Within transition-state theory on r²SCAN+rVV10, a single Mo atom adsorbed on Pt(111) at a biaxial strain of −1.5% (remark: not checked against measurements; the program warned about an electronic state) is found to have an adatom hop rate per path along the easy diffusion direction at 25 °C of 3.7e+09 s⁻¹, an adatom hop rate per path along the easy diffusion direction at 100 °C of 1.8e+10 s⁻¹, an adatom hop rate per path along the easy diffusion direction at 250 °C of 1.1e+11 s⁻¹ and an adatom hop rate per path along the easy diffusion direction at 400 °C of 2.8e+11 s⁻¹.
perovskite SrHfO3 with 1 Na for Sr and 1 F for O in 8 formula units (lowest arrangement found, stress-free, space group Pm, pseudocubic axes a ≤ b ≤ c) was studied in LDA (remark: not checked against measurements; includes local shifts around the defects), where its mean Hf polar displacement ⟨ua⟩ equals 0.021 angstrom, its mean polar displacement Δ_Hf along b equals 0.000 angstrom, its average c-axis polar displacement of hafnium atoms equals 0.009 angstrom and its ionic polarization P_ion (nominal charges) equals 2.6 μC/cm2.
a free-standing (010) film of 6 cation layers cut from monoclinic (P21/c) Hf0.5Zr0.5O2 (Hf and Zr in alternate planes, with 2 × (O replaced by 2 F) on each face per 27 Å² cell) was studied in HSE06 on r²SCAN+rVV10 geometries (remark: this method missed its lab check; the k-mesh can miss a band edge), where its IP (bulk VBM, higher-vacuum-level side) equals 9.89 eV and its bulk-referenced ionization potential on the side with the lower vacuum level equals 8.98 eV.
Within RPBE on r²SCAN geometries, migration of the rhenium interstitial in vanadium aluminum carbide (P6_3/mmc) (remark: not checked against measurements) is found to have a migration energy in the (001) plane of 0.67 eV, an upper bound on the 3D migration barrier of 4.70 eV and a formation energy of the highest transition state for Re migration, referenced to bulk Re of 4.59 eV.
the decomposition of HCOOH* to CHOH* + O* over Rh(211) in the presence of coadsorbed cyclopentadienyl (Cp) at 1.7 nm⁻² (supercell area of 1.78 nm²) was studied in r²SCAN+rVV10//rev-vdW-DF2 (remark: the same calculation in rev-vdW-DF2 missed its lab check on clean surfaces' barriers; the barrier may be too high, as the path starts above the reactants' lowest state; the search may have missed a lower arrangement of the layer; any barrier to entering the layer is left out; the slab's lower magnetic state isn't used), where its apparent activation energy relative to the gas-phase reactant equals -0.11 eV.
Within r²SCAN+rVV10//rev-vdW-DF2, the surface reaction SiHCl3_ad → SiHCl2_ad + Cl_ad on Si-terminated TaSi2(10-12) in the presence of 6.5 coadsorbed I per nm² (supercell area of 1.53 nm²) (remark: the same calculation in rev-vdW-DF2 missed its lab check on clean surfaces' barriers; the surface itself rearranges; the layer rearranges into a higher form than its reference, and a lower one may exist; the search may have missed a lower arrangement of the layer; it binds differently on the clean surface) is found to have a TS energy shift, covered minus clean surface, gas-referenced of 2.64 eV.
Within GGA-PBEsol, migration of the palladium interstitial in hafnium orthosilicate (I4_1/amd) (path: the lowest for long-range travel along one line, charge +2) (remark: not checked against measurements) is found to have a lowest eigenvalue of the saddle-point elastic dipole tensor relative to the orientation-averaged ground state (positive for lattice expansion) of -3.2 eV, a middle eigenvalue of ΔP = P_saddle − ⟨P_ground state⟩, with ⟨ ⟩ the average over orientations (positive for lattice expansion) of 1.1 eV and a maximum eigenvalue of the elastic dipole difference P_saddle − ⟨Pgs⟩, with ⟨ ⟩ the average over orientations (positive = expansive) of 1.8 eV.
Within r²SCAN, a freestanding 0.65-nm-thick (11-20)-oriented thin film of molybdenum phosphide (P-6m2) (slab of 4 atomic layers, ordered F adlayer (5.6 atoms/nm²) on the top surface) is found to have a DOS at EF per conductor atom of 0.578 states/(eV atom).
the aqueous-phase F⁻ attack that cleaves the Si–N bond of the SiN_x model cluster SiF3-N(SiH3)2 (no explicit water beyond the model, etchant concentration 1 mol·L⁻¹, associative mechanism) was studied in DLPNO-CCSD(T)/CBS//B3LYP-D4 plus ωB97M-V/SMD solvation (remark: this method missed its lab check; with so few waters the separated reactants lie too high, so the etchant seems too reactive), where its free energy of the pre-reaction complex with respect to the isolated reactants at 25 °C equals 19.7 kJ mol⁻¹, its G(TS1) − G(separated reactants) for Si–F formation at 25 °C equals 24.0 kJ mol⁻¹, its relative Gibbs energy of the intermediate adduct (25 °C, separated reactants taken as zero) equals -116.0 kJ mol⁻¹ and its ΔG of the product complex vs. separated reactants (25 °C) equals 40.0 kJ mol⁻¹.
Mo_{Si} in titanium monosilicide (Pnma) was studied in optB86b-vdW on r²SCAN geometries (remark: not checked against measurements), where its dissolution energy of Mo with elemental bulk Mo and Si as reference states equals 2.83 eV.
Within transition-state theory with Eckart tunneling on ωB97M-V//ωB97X-D3(BJ), the formation of PtH(CH2CHCH2)2(OH) from Pt(CH2CHCH2)2 and H2O by gas-phase oxidative addition (remark: this method missed its lab check on rates; part of the path wasn't followed, so the barrier may be higher; may be far slower at low pressure) is found to have a log10 of the per-collision reaction probability at 100 °C in the high-pressure limit of -31.5, a log10 of the per-collision reaction probability at 200 °C in the high-pressure limit of -25.6, a log10 of the per-collision reaction probability at 300 °C in the high-pressure limit of -21.7 and a log10 of the per-collision reaction probability at 400 °C in the high-pressure limit of -19.0.
Within ωB97M-V//r²SCAN+rVV10, a neutral B atom on In's site in clean InAs(110) surface (1.57 nm² supercell) (remark: r2SCAN+rVV10 missed its lab check) is found to have a total-energy difference E_surface layer − E_6th layer of -0.36 eV, a segregation energy from the 6th to the 2nd atomic layer, negative if favorable of -0.27 eV, a ΔE_seg from layer 6 to layer 3, negative when the atom prefers layer 3 of -0.09 eV and a segregation energy to the 4th atomic layer from the 6th (negative = energetically favored) of -0.05 eV.